DFT (r2SCAN) run on Co3Hf2Sc2 (No. 166) finished: lattice constant a = 4.404 Å, c-axis length = 21.04 Å
DFT (r2SCAN) run on Zr5Te4 (I4/m), Na substituting for Zr (12-fold site), 1 in 15 finished: lattice constant a = 10.84 Å, c-axis length = 3.926 Å, mean distance between the dopant and its 12 nearest neighbours = 3.168 Å, volumetric strain based on volume per atom = 0.726 %
DFT (PBEsol) run on In2CuAu7Sb2 (No. 69) finished: lattice constant a = 5.531 Å, b = 5.596 Å, c-axis length = 33.22 Å
DFT (r2SCAN) run on MoTa5 (No. 12) finished: lattice constant a = 10.37 Å, b = 3.252 Å, c-axis length = 6.595 Å, crystallographic density D_x = 15.74 g/cm³, average nearest-neighbour interatomic distance = 2.789 Å, angle between the a and c axes of the conventional cell = 108.4 degrees
DFT (r2SCAN) run on SnSi2Ge3 (Pmm2), Ga substituting for Sn (site 2 of 2), 1 in 8 finished: lattice constant a = 4.036 Å, b = 4.033 Å, c-axis length = 17.29 Å, mean distance between the dopant and its 4 nearest neighbours = 2.429 Å, volumetric strain based on volume per atom = -1.010 %
DFT (r2SCAN) run on cubic CaSiO3 perovskite (Pm-3m), Nb substituting for Ca, 1 in 8 finished: lattice constant a = 3.575 Å, mean distance between the dopant and its 12 nearest neighbours = 2.542 Å, volumetric strain based on volume per atom = 0.345 %
DFT (r2SCAN) run on InAg2AuCa4 (No. 166) finished: lattice constant a = 5.239 Å, c-axis length = 25.57 Å
DFT (PBEsol) run on Pb2SeTe (No. 31), Cl atom occupying a Te lattice site (Cl_Te), 1 in 8 finished: lattice constant a = 4.411 Å, b = 12.57 Å, c-axis length = 4.436 Å, mean distance between the dopant and its 6 nearest neighbours = 3.180 Å, volumetric strain based on volume per atom = -0.859 %
hybrid DFT (HSE06) run on BaGeN2 (No. 122) finished: lattice constant a = 5.782 Å, c-axis length = 7.484 Å, crystallographic density D_x = 6.319 g/cm³, average nearest-neighbour interatomic distance = 2.094 Å, mean Ge–neighbor distance (4 nearest neighbors) = 1.874 Å
DFT (PBEsol) run on Hg2CdTe3 (No. 22) finished: lattice constant a = 3.152 Å, b = 8.189 Å, c-axis length = 24.76 Å
hybrid DFT (HSE06) run on Ca5Ge3O11 (P-1), Sn substituting for Ge (site 2 of 3), 1 in 6 finished: lattice constant a = 7.043 Å, b = 7.035 Å, c-axis length = 11.09 Å, mean distance between the dopant and its 4 nearest neighbours = 1.947 Å, volumetric strain based on volume per atom = 1.639 %
DFT (r2SCAN) run on Mg3RhAl3Si2 (P31m) finished: lattice constant a = 6.660 Å, c-axis length = 3.970 Å
DFT (r2SCAN) run on FeIn2Se4 (I-42m), Zn substituting for Fe, 1 in 5 finished: lattice constant a = 5.807 Å, c-axis length = 11.55 Å, mean distance between the dopant and its 4 nearest neighbours = 2.471 Å, volumetric strain based on volume per atom = -0.325 %
DFT (PBEsol) run on InSb-IV (Cmcm), Mo substituting for In (site 1 of 2), 1 in 12 finished: lattice constant a = 5.971 Å, b = 6.161 Å, c-axis length = 17.19 Å, mean distance between the dopant and its 8 nearest neighbours = 3.021 Å, volumetric strain based on volume per atom = -3.269 %
DFT (PBEsol) run on MnFeCo2 (I-4m2), Ni substituting for Co (site 2 of 2), 10% Ni (remark: doubtful) finished: lattice constant a = 3.472 Å, c-axis length = 6.966 Å, mean distance between the dopant and its 12 nearest neighbours = 2.470 Å, volumetric strain based on volume per atom = 0.207 %
DFT (r2SCAN) run on GeSi7 (Pmm2), B substituting for Si (site 2 of 5), 1 in 28 finished: lattice constant a = 6.323 Å, b = 7.620 Å, c-axis length = 6.590 Å, mean distance between the dopant and its 4 nearest neighbours = 2.067 Å, volumetric strain based on volume per atom = -2.915 %